Compound	Symmetry	System	Method	Remark	Result
PdHf2Sb3	P-4m2, #115	-	r2SCAN+SOC	-	average DOS within approximately ±0.4 eV of the Fermi level 0.476 states/eV per atom
AlFe4W	F-43m, #216	tin replacing aluminum, site fraction 1/4	DFT (PBEsol)	doubtful: two programs disagree under PBEsol	net magnetic moment of the simulation cell (spin only) 23.2 μB
Zn3PtCa	-	(110)-oriented film, ~10 Å thick ({112} of the parent tetragonal lattice), outermost Ca replaced by Li	DFT (r2SCAN)	-	electron work function 4.3 eV
Pt4GaSi	P4/mmm	-	HISS	-	average DOS within approximately ±0.4 eV of the Fermi level 0.124 states/eV per atom
PtY5Te4	I4/mmm, #139	-	PET-OMat-S (machine-learned potential)	-	mean atomic volume 28 A^3/atom
Fe3Co2Ni7	C2	-	DFT (r2SCAN)	-	average DOS within approximately ±0.4 eV of the Fermi level 0.559 states/eV per atom; spin polarization ratio near the Fermi energy -50.38 %; highest spin moment of any atom 3.074 μB
Ni2CoMo	I4/mmm, #139	-	EAM (force field)	-	C11 126.6 GPa; C12 197.4 GPa; C13 132.0 GPa; C33 166.9 GPa; C44 87.71 GPa
InZnBa2	Fm-3m, #225	(110)-oriented surface, 11.6 Å thick	hybrid DFT (HSE06)	-	average DOS within approximately ±0.2 eV of the Fermi level 0.715 states/eV per atom
SnNaF2Cl	P21/m, #11	(001)-oriented surface, 7.7 Å thick	HISS	-	valence band maximum below the vacuum level 6.9 eV
Hg2CdSnSe4	I-42m, #121	-	DFT (PBEsol)	-	mixing energy relative to SnHg3Se4 and SnCd3Se4 in the I-42m structure 2.413 meV/atom
ZnCd4S3Se2	Cm, #8	-	sX-LDA	-	calculated band gap 1.5 eV
NiPSe3	C2/m, #12	-	rVV10	not the ground state	mean atomic volume 22 A^3/atom